Simulation summary

Calculations on L12 CrPd3 (+4.5% [110]/[001] shear strain) with DFT (LDA) (remark: not the ground state) yield a total magnetic moment per atom of 0.61 Bohr magnetons per atom.
Calculations on rhombohedral vanadium lead oxide VPbO2 (R-3m) (uniaxially strained by +2% along [11-20], zero transverse strain) with DFT-r2SCAN (remark: doubtful: the cells may be in different spin or electronic states, so their differences needn't come from the stated change) yield a lowest ω_opt(Γ) (< 0 if imaginary) of -497.1 1/cm.
With DFT-r2SCAN, we obtain for trigonal In3Al3PN5 (P3m1) a calculated electronic band gap of 0.00 eV.
With r2SCAN+SOC, we obtain for trigonal intermetallic Mo4W5 (P-3m1) (at the lattice parameters of Ta4W5) a density of states N(E) averaged over approximately EF ± 0.2 eV of 0.480 states/eV per atom.
Calculations on rhombohedral Zn2Mg2SeTe3 (R3m) with optB86b-vdW yield an average volume per atom of 29.4 Å3/atom.
With HSE12+SOC, we obtain for tetragonal intermetallic Zr3Mo (P4/nmm) a calculated electronic band gap of 0.00 eV.
Calculations on ScAgPb (F-43m) with DFT-PBEsol yield a bulk modulus K of 77 GPa.
Calculations on HfTiInAl (P4mm) with DFT-HSE06 yield a c13 of 67.34 GPa, a c33 of 183.8 GPa, a c44 of 88.40 GPa, a Poisson's ratio (Voigt–Reuss–Hill average) of 0.241, a longitudinal sound speed in the polycrystalline material of 5.002 km/s and a polycrystalline transverse sound velocity of 2.921 km/s.
With SCAN, we obtain for cubic intermetallic Cu2Ag (Fd-3m) (remark: doubtful: the average over energy may be far from the value at the Fermi level itself, and can even change the other way) a density of states N(E) averaged over approximately EF ± 0.2 eV of 0.305 states/eV per atom.
Calculations on tetragonal intermetallic Ti5InAl4 (P4/mmm) with DFT (LDA) yield an average volume per atom of 15.8 Å3/atom.
Calculations on tetragonal Cd2SeS (P-4m2) (m/n superlattice, m = 1, n = 1) with PBEsol+D3 yield an average volume per atom of 26.1 Å3/atom.
Calculations on tetragonal intermetallic CaAuZn2Pb (I4mm) with optB88-vdW yield a density of states N(E) averaged over approximately EF ± 0.2 eV of 0.420 states/eV per atom.
Calculations on GaAl2N3 (P63mc) (+0.5% biaxial strain in the (0001) plane) with DFT-r2SCAN yield a lowest ω_opt(Γ) (< 0 if imaginary) of 90.88 1/cm, an average κL at 300 K of 155.5 W m⁻¹ K⁻¹, a lattice thermal conductivity perpendicular to the c axis at 300 K of 186.5 W m⁻¹ K⁻¹, a phonon thermal conductivity along the c-axis at 300 K of 93.46 W m⁻¹ K⁻¹ and an isotropic average of the lattice thermal conductivity tensor at 300 K in the absence of isotopic disorder of 163.1 W m⁻¹ K⁻¹.
Calculations on Ti3Ir2Ga3 (P-62m) (on the lattice of Ti3Co2Ga3) with HSEsol yield a calculated electronic band gap of 0.00 eV.
With DFT-PBEsol, we obtain for monoclinic intermetallic Au2Mn (C2/m) an average volume per atom of 16.0 Å3/atom.
With DFT-r2SCAN, we obtain for monoclinic Cd3PBrI2 (Pm) (ε_[010] = +1.5%, uniaxial) (remark: without LO-TO splitting) a highest Γ-point phonon frequency of 340 1/cm.
Calculations on rhombohedral nickel carbide Ni3C (R-3c) with DFT-PBEsol (remark: without LO-TO splitting) yield a highest Γ-point phonon frequency of 705 1/cm.
Calculations on rhombohedral tin oxide Sn2O3 (R-3) with DFT-HSE06 yield a calculated electronic band gap of 3.21 eV.
Calculations on orthorhombic barium magnesium oxide BaMg2O3 (Immm) (pressure: 8 GPa) with DFT-HSE06 yield a calculated electronic band gap of 4.73 eV.
With DFT (LDA), we obtain for cubic TiMo3CN3 (Pm-3m) (at the lattice parameters of TiNb3CN3) a calculated electronic band gap of 0.00 eV.
With DFT-PBEsol, we obtain for TiOs2Ge (Fm-3m) an average volume per atom of 13.9 Å3/atom.
Calculations on monoclinic lead cadmium selenide Pb3CdSe4 (C2/m) ((010) in-plane biaxial strain of -2.25%) with DFT-PBEsol yield a lowest ω_opt(Γ) (< 0 if imaginary) of 47.84 1/cm.
With CHGNet 0.3.0 (machine-learned potential), we obtain for rhombohedral indium aluminum nitride InAl3N4 (R3m) ((0001) in-plane biaxial strain of +3.6%) an energy relative to the unstrained structure of 26.06 meV per atom and an average in-plane normal stress (+ tensile, − compressive) of 9.301 GPa.
With DFT-r2SCAN, we obtain for hexagonal scandium hafnium tin nitride ScHfSnN (P-6m2) a density of states N(E) averaged over approximately EF ± 0.2 eV of 0.333 states/eV per atom.
Calculations on orthorhombic cobalt bismuth sulfide CoBiS (Pmn21) with HSEsol yield an average volume per atom of 17.5 Å3/atom.
With DFT-r2SCAN, we obtain for rhombohedral B4PBiSb2 (R3m) a calculated direct gap Eg,dir of 0.380 eV.
With DFT-r2SCAN, we obtain for orthorhombic Sc3IrGaAl2Ge2 (Amm2) a density of states N(E) averaged over approximately EF ± 0.2 eV of 0.260 states/eV per atom.
Calculations on tetragonal strontium magnesium palladium germanide SrMgPdGe2 (I-4m2) with DFT-r2SCAN yield an average volume per atom of 20.8 Å3/atom.
Calculations on tetragonal intermetallic TaRh2Al (P4/mmm) with DFT-r2SCAN yield a cell length a of 2.887 Å, a c-axis length of 6.911 Å, a density ρ of 11.93 g cm⁻³, an average nearest-neighbor distance ⟨dNN⟩ of 2.624 Å and an avg. distance from Rh to its 13 NNs of 2.776 Å.
Calculations on ScGaN2 (R-3m) (+1% uniaxial strain along [0001]) with TM yield an average volume per atom of 10.5 Å3/atom.
Calculations on tetragonal zirconium vanadium carbide ZrVC (I-42d) with mBEEF yield a density of states N(E) averaged over approximately EF ± 0.4 eV of 0.614 states/eV per atom.
With r2SCAN+SOC, we obtain for orthorhombic intermetallic W3Rh5 (Amm2) (pressure: 6 GPa) a density of states N(E) averaged over approximately EF ± 0.2 eV of 0.742 states/eV per atom.